DFT results

According to PBEsol, tetragonal Ru<sub>3</sub>Ti<sub>2</sub>Zr (P4/mmm, no. 123) has an elastic stiffness constant C<sub>33</sub> of 394.0 GPa, an elastic stiffness constant C<sub>44</sub> of 79.64 GPa, a Poisson's ratio ν<sub>H</sub> in the Hill approximation of 0.305, a longitudinal wave velocity of the polycrystalline aggregate of 6.238 km/s, a speed of sound (shear waves, polycrystal) of 3.304 km/s and a θ<sub>D</sub>^el of 445.4 K.

According to TASK, the (101) surface of Nb2Si (I4/mcm) (7.8 Å film) has a work function Φ of 3.32 eV.

At the PBEsol level, the (110) surface of cubic InNbTi<sub>2</sub> (Fm-3m, no. 225) (thickness t = 6.9 Å) shows a work function Φ of 4.41 eV.

According to AM05+SOC, tetragonal NiPtGe (P4/nmm, no. 129) has a density of states N(E) averaged over approximately E<sub>F</sub> ± 0.4 eV of 0.238 states/eV per atom.

At the r²SCAN level, an aluminum-for-gallium substitution (Al<sub>Ga</sub>) in rhombohedral GaIr<sub>3</sub>Y<sub>2</sub> (R-3m, no. 166) (on 1 of 4 sublattice sites) shows a density of states N(E) averaged over approximately E<sub>F</sub> ± 0.4 eV of 0.583 states/eV per atom.

At the LDA level, the (001) surface of β-SbO<sub>2</sub> (C2/c, no. 15) (thickness t = 9.1 Å) (remark: doubtful: it includes the strain energy of another functional's geometry) shows a surface energy per unit area of 1.48 J/m2.

At the GAM level, a vanadium-for-molybdenum substitution (site 1 of 4) in tetragonal Mo<sub>7</sub>Nb (P4/mmm, no. 123) (on 1 of 28 sublattice sites) (remark: doubtful: it includes the strain energy of another functional's geometry) shows a substitution energy E<sub>sub</sub> of -0.24 eV.

At the r2SCAN+D4 level, a neutral vacant magnesium site (Va<sub>Mg</sub>) (site 1 of 3) in tetragonal CuAg<sub>4</sub>Mg<sub>5</sub> (P4/mmm, no. 123) (40-atom supercell) shows a density of states N(E) averaged over approximately E<sub>F</sub> ± 0.4 eV of 0.289 states/eV per atom.

According to HISS, the (10-10) surface of trigonal FeMg<sub>2</sub>BaH<sub>8</sub> (P-3m1, no. 164) (thickness t = 11.7 Å) has a conduction band minimum below the vacuum level of 1.41 eV.

According to PBEsol, the (110) surface of TiCoAgAl (P4mm) (12.1 Å film) has a work function Φ of 4.34 eV.

At the TM level, the (010) surface of Bi2S2Se (Immm) (8.3 Å film) shows a conduction band minimum below the vacuum level of 4.47 eV.

According to SCAN+rVV10, the (11-20) surface of rhombohedral InZrSeS (R3m, no. 160) (thickness t = 3.6 Å) has a work function Φ of 4.35 eV.